Simulation summary

PBEsol + Landauer transport predicts that an interstitial C solute at the (011) twin grain boundary in C54-type TiSi2 (0.88 solute atoms nm⁻², cell setting with a shortest and c longest) (remark: the same calculation in r2SCAN missed its lab check on pure metals' clean boundaries) has a RA_doped − RA_clean of 0.344 fΩ m², an AR of 1.12 fΩ m², a mean reflection coefficient for electrons of 40.7 % and a Landauer conductance per unit area of 0.3626 ×10¹⁵ S/m².
LAK + Landauer transport gives Cl at the asymmetric 61.9° grain boundary (1 -5 5)/(-7 -1 1) (Σ17) in fluorite CoSi2 (lowest-energy decoration found, 3.96 solute atoms per nm²) (remark: the same calculation in r2SCAN missed its lab check on pure metals' clean boundaries; the solute changed the boundary's structure; a lower structure may exist; may not be converged) a RA_doped − RA_clean of -0.44 fΩ m², an AR of 2.65 fΩ m², a mean reflection coefficient for electrons arriving from the (1 -5 5) grain of 67.9 %, a mean reflection coefficient for electrons arriving from the (-7 -1 1) grain of 67.4 % and a Landauer conductance per unit area of 0.2554 ×10¹⁵ S/m².
PBEsol + Landauer transport gives O at the Σ11 (113)[1-10] symmetric tilt grain boundary in fcc Ir (substituting for Ir, 8.16 solute atoms per nm²) (remark: the same calculation in r2SCAN missed its lab check on pure metals' clean boundaries; the solute changed the boundary's structure) a RA_doped − RA_clean of 0.521 fΩ m², an AR of 0.802 fΩ m², a mean reflection coefficient for electrons of 62.2 % and a Landauer conductance per unit area of 0.7754 ×10¹⁵ S/m².
LAK + Landauer transport predicts that Mo substituting for Al at the Σ5 (310)[001] symmetric tilt grain boundary in CsCl-type NiAl (1.29 solute atoms per nm²) (remark: the same calculation in r2SCAN missed its lab check on pure metals' clean boundaries; may not be converged) has a RA_doped − RA_clean of 0.245 fΩ m², an AR of 0.840 fΩ m², a mean reflection coefficient for electrons of 45.6 % and a Landauer conductance per unit area of 0.5430 ×10¹⁵ S/m².